First-principles data

| Crystal | Case | Method | Remark | Onset of the O K-edge absorption (where the cross-section reaches 0.25 Mb) [eV] | Centroid of the O K-edge absorption (over 528 to 548 eV) [eV] | Peak energy of the O K-edge absorption (1st of 3 peaks) [eV] | Peak energy of the O K-edge absorption (2nd of 3 peaks) [eV] | Peak energy of the O K-edge absorption (3rd of 3 peaks) [eV] |
|---|---|---|---|---|---|---|---|---|
| amorphous In-Ga-Zn-O (In:Ga:Zn = 2:1:3) | O atom (of a hydroxyl; neighbours In at 2.15 Å (which has 6 O), In at 2.17 Å (5 O), In at 2.40 Å (6 O); H at 0.994 Å; 0.99 Å from the defect) at interstitial H (charge +1; as a hydroxyl; nearest metals In at 2.6 Å, Ga at 2.6 Å, In at 2.7 Å, In at 3.1 Å and In at 3.2 Å), 1 eV broadening, energy scale calibrated to ZnO's measured peak | r2SCAN with half a core hole | such values missed their lab check; a learned potential made the glass; includes a lasting rearrangement of the glass | 533.12 | 540.18 | 534.3 | 535.8 | 540.5 |
| Ga-Zn-O in the amorphous phase (Ga:Zn at. ratio 1:1) | O atom (neighbours Ga at 1.92 Å (which has 4 O), Zn at 2.00 Å (4 O), Zn at 2.01 Å (4 O), Zn at 2.15 Å (4 O); 3.04 Å from the defect) at an O vacancy (charge 0; the missing O was bonded to 2 Ga and 1 Zn; nearest metals Ga at 1.7 Å, Zn at 1.9 Å, Ga at 2.9 Å, Ga at 3.0 Å and Ga at 3.6 Å), 1 eV broadening, energy scale calibrated to ZnO's measured peak | LAK with a full core hole on r2SCAN geometries | such values missed their lab check; a learned potential made the glass; includes a lasting rearrangement of the glass | 532.40 | 538.37 | 533.6 | 535.0 | 545.7 |